r2SCAN+rVV10 gives a free-standing (101) film of 8 cation layers cut from polar orthorhombic (Pca21) Hf0.5Zr0.5O2 (polar axis c, Hf and Zr in alternate planes, with 3 HCl taken up on each face per 37 Å² cell) (remark: not checked against measurements; it may have no barrier to the lower form; only metastable) an ECoN in cation layer 7 (numbered from the positive face of the polarization) of 6.7 and an ECoN in cation layer 8 (numbered from the positive face of the polarization) of 6.2.